With binary-encounter-Bethe (BEB) theory on Hartree-Fock orbitals with an ωB97M-V threshold, we obtain for gaseous HfBr(NMe2)2 (name: bromobis(dimethylamido)hafnium) (remark: not checked against measurements; Hartree-Fock's electronic state may differ from DFT's) an electron-impact ionization rate coefficient (Maxwellian electrons, kT = 2 eV) of 1.5e-15 m³/s, an electron-impact ionization rate coefficient (Maxwellian electrons, kT = 3 eV) of 8e-15 m³/s, an electron-impact ionization rate coefficient (Maxwellian electrons, kT = 5 eV) of 4e-14 m³/s and an electron-impact ionization rate coefficient (Maxwellian electrons, kT = 10 eV) of 1.8e-13 m³/s.